First-principles data

* CsFO3W (P-1): DFT-r2SCAN G 13 GPa, modulus of elasticity in tension 33 GPa
* CdCu2Se4Si (I-42m): DFT-r2SCAN formation energy -0.5 eV per atom
* Mg2TaN3 (P21/c): DFT-PBEsol hydrogenic donor binding energy 3.3 meV, aB* of a hydrogen-like donor 46.5 Å, static dielectric constant for point-charge screening 47.0
* Bi4Tm3Y (Pm-3m): DFT-r2SCAN (remark: 4f levels left out) computed energy band gap 0.0 eV